compound & symmetry & system & theory & remark & result \\
\hline
MoHfN$_{2}$ & P$\bar{6}$m2, no. 187 & - & PBE & - & density of states within about 0.2 eV of the Fermi level 0.444 states/eV per atom; mean Fermi velocity 4.426 10⁵ m/s \\
Ru$_{2}$BiTiO$_{6}$ & R3, no. 146 & - & revPBE & - & density of states within about 0.2 eV of the Fermi level 0.706 states/eV per atom \\
Co$_{4}$MoHf & F$\bar{4}$3m, no. 216 & - & PBE & - & density of states within about 0.2 eV of the Fermi level 1.616 states/eV per atom \\
Ge$_{2}$SbGaTe$_{5}$ & P3m1, no. 156 & -0.5% equibiaxial strain in (0001) & rev-vdW-DF2 & - & density of states within about 0.2 eV of the Fermi level 0.318 states/eV per atom; energy relative to the unstrained cell 0.384 meV/atom; mean in-plane stress, positive in tension -0.338 GPa \\
Ni$_{2}$HfSi$_{2}$ & I4/mmm, no. 139 & +1.2% equibiaxial strain in (001) & PBE & - & density of states within about 0.2 eV of the Fermi level 0.500 states/eV per atom; energy relative to the unstrained cell 2.350 meV/atom; mean in-plane stress, positive in tension 2.443 GPa \\
NbVS$_{4}$ & Cmmm, no. 65 & under an applied pressure of 2 GPa & PBEsol & - & density of states within about 0.2 eV of the Fermi level 0.636 states/eV per atom \\
beta′-ZnAg & - & uniaxially strained by +1% along [111] & PBEsol & - & density of states within about 0.2 eV of the Fermi level 0.243 states/eV per atom; mean Fermi velocity 14.59 10⁵ m/s; energy relative to the unstrained cell 0.834 meV/atom; uniaxial stress, positive in tension 1.734 GPa \\
WPdBa$_{2}$O$_{6}$ & Fm$\bar{3}$m, no. 225 & - & PBEsol & - & density of states within about 0.2 eV of the Fermi level 0.310 states/eV per atom; elastic constant C11 140.3 GPa; elastic constant C12 145.9 GPa; elastic constant C44 51.54 GPa; shear modulus (Hill average) 17.10 GPa; Young's modulus (Hill average) 49.43 GPa \\
Mn$_{2}$Cd$_{3}$Te$_{5}$ & R$\bar{3}$m, no. 166 & - & PBE & not the ground state & density of states within about 0.2 eV of the Fermi level 0.345 states/eV per atom; spin polarisation near the Fermi level 35.80 %; largest spin moment on one atom 4.609 μB \\
Zr2S3Te & P3m1 & - & optB88-vdW & - & density of states within about 0.2 eV of the Fermi level 0.409 states/eV per atom \\
NbZrBa$_{2}$O$_{6}$ & P4/mmm, no. 123 & -0.8% equibiaxial strain in (100) & PBEsol & - & density of states within about 0.2 eV of the Fermi level 0.209 states/eV per atom; energy relative to the unstrained cell 2.365 meV/atom; mean in-plane stress, positive in tension -3.109 GPa \\
ZrNbGeO$_{6}$ & P3m1, no. 156 & - & WC & - & density of states within about 0.2 eV of the Fermi level 0.316 states/eV per atom \\
Pb$_{2}$NI & R$\bar{3}$m, no. 166 & - & r2SCAN & - & density of states within about 0.2 eV of the Fermi level 0.097 states/eV per atom \\
VSe$_{2}$ (vanadium diselenide) & P$\bar{3}$m1, no. 164 & - & PBEsol & not the ground state & density of states within about 0.2 eV of the Fermi level 0.765 states/eV per atom; mean Fermi velocity 3.216 10⁵ m/s; largest spin moment on one atom 0.000 μB \\
MnCo$_{2}$Fe$_{3}$ & P$\bar{3}$m1, no. 164 & +1.5% (0001) biaxial strain, out-of-plane dimension fixed & revPBE & - & density of states within about 0.2 eV of the Fermi level 0.862 states/eV per atom; spin polarisation near the Fermi level 33.43 %; largest spin moment on one atom 2.628 μB \\
CsCl-type cobalt monosilicide & Pm$\bar{3}$m, no. 221 & - & PBEsol & - & density of states within about 0.2 eV of the Fermi level 0.877 states/eV per atom; mean Fermi velocity 2.536 10⁵ m/s; spin polarisation near the Fermi level -54.13 %; largest spin moment on one atom 0.521 μB; energy relative to the P213 structure 208.5 meV/atom \\
NiMnPtCo & P4mm, no. 99 & - & PBEsol & - & density of states within about 0.2 eV of the Fermi level 1.455 states/eV per atom; mean Fermi velocity 1.941 10⁵ m/s; spin polarisation near the Fermi level -1.32 %; largest spin moment on one atom 2.719 μB \\
ordered Hf$_{0.5}$Zr$_{0.5}$Ni$_{3}$ & P$\bar{6}$m2, no. 187 & uniaxially strained by +1% along [11$\bar{2}$0] & revPBE & - & density of states within about 0.2 eV of the Fermi level 0.261 states/eV per atom \\
Ag2PdSn & Pm & -1% biaxial strain in the (100) plane & PBE & - & density of states within about 0.2 eV of the Fermi level 0.363 states/eV per atom; energy relative to the unstrained cell 1.385 meV/atom; mean in-plane stress, positive in tension -1.143 GPa \\
Sn$_{4}$CuAu$_{3}$ & P2/m, no. 10 & uniaxially strained by +1.5% along [001] & PBEsol+D3(BJ) & - & density of states within about 0.2 eV of the Fermi level 0.343 states/eV per atom \\
Ti2SiGe & Pmmm & -0.8% uniaxial strain along [100] & PBEsol & - & density of states within about 0.2 eV of the Fermi level 0.591 states/eV per atom; energy relative to the unstrained cell 0.299 meV/atom; uniaxial stress, positive in tension -1.066 GPa \\
Ni$_{3}$Co$_{3}$Fe$_{2}$ & Fmmm, no. 69 & uniaxially strained by -3% along [010] & PBEsol & - & density of states within about 0.2 eV of the Fermi level 0.869 states/eV per atom; spin polarisation near the Fermi level -57.30 %; largest spin moment on one atom 2.637 μB; energy relative to the unstrained cell 4.499 meV/atom; uniaxial stress, positive in tension -4.102 GPa \\
TaWS2Te2 & P-6m2 & - & PBE+D3(BJ) & - & density of states within about 0.2 eV of the Fermi level 0.611 states/eV per atom \\
Al$_{2}$PtIr & P4/mmm, no. 123 & - & RPBE & - & density of states within about 0.2 eV of the Fermi level 0.395 states/eV per atom; mean Fermi velocity 5.401 10⁵ m/s \\
Ti$_{3}$NbC$_{2}$Si$_{2}$ & Pmm2, no. 25 & +1% equibiaxial strain in (010) & LDA & - & density of states within about 0.2 eV of the Fermi level 0.692 states/eV per atom \\
Ru$_{4}$Nb$_{3}$Ti & Cmmm, no. 65 & +2% uniaxial deformation along [100], cell otherwise fixed & PBE & - & density of states within about 0.2 eV of the Fermi level 1.054 states/eV per atom; energy relative to the unstrained cell 6.092 meV/atom; uniaxial stress, positive in tension 6.360 GPa \\
WHfN$_{2}$ & P$\bar{6}$m2, no. 187 & - & r2SCAN & - & density of states within about 0.2 eV of the Fermi level 0.132 states/eV per atom \\
AuPt & P4/mmm, no. 123 & -1% equibiaxial strain in (110) & revPBE & - & density of states within about 0.2 eV of the Fermi level 0.848 states/eV per atom; mean Fermi velocity 4.694 10⁵ m/s; energy relative to the unstrained cell 1.336 meV/atom; mean in-plane stress, positive in tension -1.059 GPa \\
CrMoC$_{2}$ & P6$_{3}$/mmc, no. 194 & - & r2SCAN & doubtful: the average over energy may be far from the value at the Fermi level itself, and can even change the other way & density of states within about 0.2 eV of the Fermi level 0.298 states/eV per atom \\
Ru$_{2}$YP$_{2}$ & I4/mmm, no. 139 & uniaxially strained by +2% along [001] & r2SCAN & - & density of states within about 0.2 eV of the Fermi level 0.344 states/eV per atom; energy relative to the unstrained cell 3.572 meV/atom; uniaxial stress, positive in tension 3.511 GPa \\
ZrTiVN3 & P3m1 & -3% biaxial strain in the (11-20) plane & WC & - & density of states within about 0.2 eV of the Fermi level 0.494 states/eV per atom \\
Tl$_{3}$AgNa$_{4}$ & P$\bar{4}$m2, no. 115 & - & PBE & doubtful & density of states within about 0.2 eV of the Fermi level 0.403 states/eV per atom \\